crystal & space group & functional & formation energy [eV/atom] & experimental value \\
\hline
Ga2AlN3 & Imm2 & hybrid DFT (HSE06) & -0.86 & - \\
CaCoO2 & R-3m, No. 166 & DFT (r2SCAN) & -2.09 & - \\
Li4In7AlGe4Sb4 & P2, No. 3 & r2SCAN+rVV10 & -0.25 & - \\
Co2Ge3Te3 & R-3, No. 148 & r2SCAN+rVV10 & -0.15 & - \\
K7Pd6Se12I & R3m, No. 160 & hybrid DFT (HSE06) & -0.84 & - \\
Mg3(SeO4)2F2 & P21/c & hybrid DFT (HSE06) & -1.91 & - \\
Ba2Sn17 & Fd-3m, No. 227 & DFT (r2SCAN) & -0.14 & - \\
Ta3C2N & P6_3/mmc, No. 194 & DFT (r2SCAN) & -0.81 & - \\
rutile MgF2 & P42/mnm & DFT (r2SCAN) & -3.83 & formation enthalpy -263.5 kcal/mol (single crystal, 298 K) \\
MgPo & Fm-3m & DFT (r2SCAN) & -0.71 & - \\
Mg3Ta4ReAu4 & P4/mmm, No. 123 & DFT (r2SCAN) & -0.37 & - \\
In6Ga & P4/mmm, No. 123 & DFT (r2SCAN) & 0.03 & - \\
Sn4W7S14Cl8 & P3, No. 143 & r2SCAN+rVV10 & -0.98 & - \\
CuTi3S6 & R-3 & hybrid DFT (HSE06) & -1.32 & - \\
BONH2 & P2_1/c, No. 14 & DFT (r2SCAN) & -1.22 & - \\
Li3Ti5N8 & R-3m, No. 166 & DFT (r2SCAN) & -1.43 & - \\
HgBe4Te5 & I-4m2 & r2SCAN+rVV10 & -0.37 & - \\
K2AgAu & Cmcm, No. 63 & r2SCAN+rVV10 & -0.13 & - \\
Hf5AuBi2 & Cmcm, No. 63 & r2SCAN+rVV10 & -0.24 & - \\
CaBi3Ge3As5O24 & P3, No. 143 & DFT (r2SCAN) & -1.63 & - \\
NiIr2Zn & I4/mmm, No. 139 & DFT (r2SCAN) & -0.01 & - \\
Cu2GaAlSe4 & I-4, No. 82 & DFT (r2SCAN) & -0.67 & - \\
Ca3Mg2Al4Si4As2 & C2/m, No. 12 & DFT (r2SCAN) & -0.57 & - \\
Ge5As5P16 & P-1, No. 2 & r2SCAN+rVV10 & 0.00 & - \\
Cu3Ti2Nb2O12 & Pn-3, No. 201 & r2SCAN+U & -2.39 & - \\
Ag3Pb2Ge3As6 & I-43m, No. 217 & DFT (r2SCAN) & -0.06 & - \\
MgSi2O5 & P-1 & DFT (r2SCAN) & -3.01 & - \\
TlGa3Al4I16 & P1, No. 1 & DFT (r2SCAN) & -0.69 & - \\
HfSi2 & P6_222, No. 180 & DFT (r2SCAN) & -0.46 & - \\
Ca2Pd3Zn & R-3m, No. 166 & DFT (r2SCAN) & -0.74 & - \\
NiBe2Al4 & Cmcm & DFT (r2SCAN) & -0.14 & - \\
ScZr2N3F2 & Cmcm, No. 63 & DFT (r2SCAN) & -2.62 & - \\